Calculated properties

Crystal & Space group & System & Functional & Result \\
\hline
Ga3 Mo2 S7 & P-6, hexagonal & - & G0W0@r2SCAN & calculated G₀W₀ gap 2.06 eV \\
Mg8MoSn7Sb15I & P1 & - & r2SCAN+rVV10 & elastic shear modulus 14 GPa; elastic modulus 37 GPa \\
Ac3 Al2 Fe1 O9(100) & C2/m, monoclinic & - & r2SCAN+U & surface formation energy 1.6 J/m2 \\
Ba1 Nd4 Os5 Si15(312) & I4, tetragonal & - & r²SCAN & surface formation energy 1.4 J/m2 \\
A15 V3Sb(111) & - & - & GGA-PBEsol & workfunction 4.1 eV \\
Ga1 Ge1 O3 & P-31m, trigonal & - & r²SCAN & ρ 5.08 g/cm^3; E_compound − E_competing phases 44 meV per atom; crystal binding energy relative to isolated atoms 4.87 eV per atom \\
PtCu & P-6m2 & - & r²SCAN & net magnetic moment μ 0.0 μB/atom \\
N40 Y17 Zr20 & R-3m, rhombohedral & - & GGA-PBEsol & ρ 6.28 g/cm^3; E_compound − E_competing phases 51 meV per atom; density of states at the Fermi level 0.15 per eV per atom \\
SnH6C2P2O6 & R-3, rhombohedral & - & r2SCAN+rVV10 & bulk modulus 15 GPa \\
Ga2 Ge1 Ni3 Si3(021) & Pmmn, orthorhombic & non-spin-polarized & r²SCAN & workfunction 4.8 eV \\
N2 O3 Ti3 & Cmcm, orthorhombic & - & HSE & net magnetic moment μ 0.0 μB/atom \\
Ag1 Cu4 Tb1(100) & F-43m, cubic & - & r²SCAN & surface formation energy 1.5 J/m2 \\
BeSiB2N4 & I-4 & interstitial F & r2SCAN, against HSE06's band edges & depth of the donor charge transition level from the CBM 2.35 eV; energy of the defect's acceptor level (E_VBM = 0) 3.26 eV; depth of the defect's deepest level from the nearer band edge 2.35 eV \\
O2 Rb1 Sc1 & Pna21, orthorhombic & - & r²SCAN & elastic shear modulus 19 GPa; elastic modulus 50 GPa \\
Ir1 Rh5 Se8 & P2, monoclinic & - & r²SCAN & formation enthalpy -0.5 eV per atom \\
YMgZr3N5 & C2/m & - & GGA-PBEsol & formation enthalpy -1.7 eV per atom \\
Cu2 O3 Si1(10-10) & P6/mmm, hexagonal & - & r²SCAN & surface formation energy 0.4 J/m2 \\
NaCaLa4Pt6As6 & R-3 & - & r²SCAN & ρ 9.28 g/cm^3; E_compound − E_competing phases 13 meV per atom; crystal binding energy relative to isolated atoms 5.16 eV per atom; density of states at the Fermi level 0.24 per eV per atom \\
C3 Pt2 Ti4 & P-3m1, trigonal & - & r²SCAN & ρ 9.41 g/cm^3; crystal binding energy relative to isolated atoms 6.79 eV per atom; density of states at the Fermi level 0.316 per eV per atom \\
Ba1 Ga3 Ir1 & Imma, orthorhombic & - & r²SCAN & bulk modulus 85 GPa \\
Ba2 Ge1 Pd1 Si2 & Fmmm, orthorhombic & - & r2SCAN+rVV10 & average volume per atom 26 Å³ per atom \\
ordered Ba0.5Sr0.5O & R-3m, rhombohedral & - & r²SCAN & ρ 5.56 g/cm^3; E_compound − E_competing phases 23 meV per atom; crystal binding energy relative to isolated atoms 5.21 eV per atom \\
As6 Co1 Hf4 O24 & R-3, rhombohedral & element: Co & PBEsol+U+V (U and V by linear response) & highest PBEsol+U+V on-site magnetic moment 2.69 μ_B \\
F4 Pb1 Sr1 & P4/mmm, tetragonal & - & r2SCAN+rVV10 & formation enthalpy -3.4 eV per atom \\
Sc5Hg2B8 & Immm & - & r²SCAN & elastic shear modulus 111 GPa; elastic modulus 263 GPa \\
Ge1 Hf1 Si1 & Cmcm, orthorhombic & - & r²SCAN & average volume per atom 17 Å³ per atom \\
Ho1 Li2 Te4 Y1 & P3m1, trigonal & - & r2SCAN+rVV10 & average volume per atom 31 Å³ per atom \\
TlSe-type In0.5Ga0.5Se & I4/mcm, tetragonal & - & r2SCAN+rVV10 & calculated bandgap 0.0 eV \\
Hf1 N6 Rb1 Sc2 Ti2 & P-3m1, trigonal & - & r²SCAN & formation enthalpy -1.7 eV per atom \\
F1 N1 O1 Sr3 & P21/m, monoclinic & - & HSE & net magnetic moment μ 0.0 μB/atom \\
FeB-type YCu & Pnma, orthorhombic & - & r²SCAN & average volume per atom 21 Å³ per atom \\
O6 Rb1 W2 & Pmma, orthorhombic & - & r²SCAN & calculated bandgap 0.0 eV \\